Calculated properties

r2SCAN+rVV10 gives Fe(110) on Y2SiO5(−111) (X2 oxyorthosilicate structure) an interlayer distance at the interface of 1.70 Å.
DFT (r2SCAN) gives Li₂HfO₃ (C2/c) a shear modulus G of 69 GPa and an elastic modulus (E) of 173 GPa.
r2SCAN+rVV10 with HSE06 band edges gives a film of cubic zinc selenide (100) on orthorhombic barium titanate (100), coincidence cell 2 a valence band offset E_v(film) − E_v(substrate) of 1.81 eV and a conduction band offset E_c(film) − E_c(substrate) of 0.632 eV.
r2SCAN+rVV10 gives hexagonal cobalt(0001)/cubic zinc sulfide (111)A a smallest cross-interface atomic separation of 2.11 Å and an interfacial dipole of -0.643 eV.
DFT (r2SCAN) gives DyScRu₄Si₂C₂ (Amm2) a D_calc of 8.10 g/cm^3 and an electronic density of states at the Fermi level N(E_F) of 0.348 per eV per atom.
r2SCAN+rVV10 gives cubic dysprosium dihydride (111)/trigonal MgO₂H₂(0001) a smallest cross-interface atomic separation of 1.66 Å and an interfacial dipole of 1.27 eV.
r2SCAN+rVV10 predicts that cubic BaNbO₃(111)/rhombohedral gallium fluoride (0001), coincidence cell 2 has a smallest cross-interface atomic separation of 1.98 Å and an interfacial dipole of -2.93 eV.
r2SCAN+rVV10 with HSE06 band edges predicts that Fm-3m SrF2(111) on R-3m Bi2Se3(0001) has a valence band offset E_v(film) − E_v(substrate) of -3.21 eV and a conduction band offset E_c(film) − E_c(substrate) of 5.64 eV.
r2SCAN+rVV10 gives cubic FeCo(110)/cubic boron nitride (110) a smallest cross-interface atomic separation of 2.03 Å and an interfacial dipole of -0.214 eV.
r2SCAN+rVV10 predicts that the 1L α-In₂Se₃ (tetrahedral indium down)/gold(111) interface has an unrelaxed work of separation W_sep of 0.518 J m⁻², an equilibrium interlayer distance d_eq of 2.84 Å, a WF of the contact of 5.19 eV and a vacuum level shift on adding the 2D layer of 0.657 eV.
a dielectric-dependent hybrid + spin-orbit coupling gives barium stannate/PbSn₀.₇₅Zr₀.₂₅O₃ on a (001) BaSnO₃ substrate a valence band offset E_v(first layer) − E_v(second layer) of -1.01 eV, a theoretical band gap E_g of the first layer of 3.03 eV and a theoretical band gap E_g of the second layer of 3.41 eV.
HSE06 + spin-orbit coupling predicts that Ga₀.₁₈₇₅Al₀.₈₁₂₅N/Al₀.₈₇₅In₀.₁₂₅N on a (0001) GaN substrate has a conduction band offset E_c(second layer) − E_c(first layer) of -0.386 eV, a theoretical band gap E_g of the first layer of 4.67 eV and a theoretical band gap E_g of the second layer of 4.34 eV.
r2SCAN+rVV10 gives cubic rubidium hexachloroplumbate (110)/cubic cadmium selenide (110) a work of separation of 0.380 J m⁻², a smallest cross-interface atomic separation of 2.24 Å and an interfacial dipole of 0.00220 eV.
r2SCAN+rVV10 gives cubic LiAlGe(110)/silicon carbide (110) [F4̄3m] a work of separation of 2.41 J m⁻², a smallest cross-interface atomic separation of 2.06 Å and an interfacial dipole of -0.702 eV.
r2SCAN+rVV10 predicts that orthorhombic magnesium orthosilicate (100)/rhombohedral RbDyO₂(0001) has a work of separation of 0.509 J m⁻², a smallest cross-interface atomic separation of 2.83 Å and an interfacial dipole of 0.706 eV.
r2SCAN+rVV10 with HSE06 band edges predicts that a film of orthorhombic yttrium fluoride (010) on titanium dioxide (110) [P4₂/mnm] has a valence band offset E_v(film) − E_v(substrate) of -3.27 eV and a conduction band offset E_c(film) − E_c(substrate) of 3.67 eV.
r2SCAN+rVV10 gives iron(110) bonded to Ca-terminated calcium stannate (010) (orthorhombic perovskite type) an interlayer distance at the interface of 2.43 Å.
r2SCAN+rVV10 gives cubic magnesium oxide (100)/hexagonal potassium phosphide (0001) a work of separation of 0.254 J m⁻² and a smallest cross-interface atomic separation of 2.87 Å.
r2SCAN+rVV10 with HSE06 band edges gives a film of monoclinic lanthanum disilicate (001) on rhombohedral chromium(III) chloride (0001) a valence band offset E_v(film) − E_v(substrate) of 1.58 eV and a conduction band offset E_c(film) − E_c(substrate) of 4.62 eV.
HSE06 + spin-orbit coupling gives Sn₀.₁₂₅Ge₀.₈₇₅/silicon on a (110) Si₀.₃₇₅Ge₀.₆₂₅ substrate a valence band offset E_v(first layer) − E_v(second layer) of 1.01 eV and a theoretical band gap E_g of the second layer of 0.937 eV.
r2SCAN+rVV10 predicts that Sc₄CuBi₂ (P4̄m2) has a D_calc of 7.00 g/cm^3, a decomposition energy (negative if stable) of 166 meV per atom, an atomization energy per atom of 4.18 eV per atom and an electronic density of states at the Fermi level N(E_F) of 0.52 per eV per atom.
r2SCAN+rVV10 gives cubic copper(100)/tetragonal barium titanate (100) a smallest cross-interface atomic separation of 2.03 Å and an interfacial dipole of 0.324 eV.
DFT (r2SCAN) predicts that ErPt₆Ga(113) surface (P4/mmm) has a work function Φ of 4.73 eV.
r2SCAN+rVV10 gives hexagonal magnesium(101̄0)/orthorhombic AlGaN₂(110) [wurtzite (10-10)], coincidence cell 2 a smallest cross-interface atomic separation of 2.01 Å and an interfacial dipole of -0.667 eV.